Calculated properties

With AFQMC on cohesion (with the RPA's size correction), we obtain for BaSrAuN (Cmcm) a cohesive energy by AFQMC of 3.637 eV per atom and a share of the cohesive energy that comes from correlation of 59 %.
Calculations on CaZn$_2$N$_2$ (P$\bar{3}$m1) with AFQMC on cohesion (with the RPA's size correction) yield a cohesive energy by AFQMC of 3.40 eV per atom and a share of the cohesive energy that comes from correlation of 57 %.
With AFQMC on cohesion (with the RPA's size correction), we obtain for Al$_2$GeSe (I$\bar{4}$2d) a cohesive energy by AFQMC of 3.901 eV per atom and a share of the cohesive energy that comes from correlation of 39 %.
With AFQMC on cohesion (with the RPA's size correction), we obtain for RbAlO2 (Fd-3m) a cohesive energy by AFQMC of 5.28 eV per atom and a share of the cohesive energy that comes from correlation of 31.3 %.